Σ = 9 (114) symmetric tilt boundary about [11̄0] in bcc molybdenum decorated with interstitial oxygen, one O atom per 0.21 nm² of boundary, pulled along its normal at 0 K with the lateral lattice held, 36-site bicrystal 4.5 Å across at its narrowest with boundaries 14 Å apart, strain counted from the clean bicrystal's length, tension positive by r2SCAN meta-GGA (remark: not fully relaxed) => normal stress (at 15% strain) 15.1 GPa